DFT results

With PET-MAD-S 1.6 (machine-learned potential), we obtain for CaRh₃GaGe (space group P-6m2, hexagonal) an energy of formation of -0.73 eV per atom.

Calculations on Mg₃STe₂ (space group P-3m1, trigonal) with PET-OMAD-S (machine-learned potential) yield an energy of formation of -0.99 eV per atom.

Calculations on Ge₃S₅Se (space group Cm, monoclinic) with DFT (LDA) (remark: doubtful: it includes the strain energy of another functional's geometry) yield an energy of formation of -0.31 eV per atom.

Calculations on ordered Cs₀.₅Rb₀.₅InCl₃ (space group Cm, monoclinic) with DFT-r2SCAN yield an energy of formation of -1.71 eV per atom.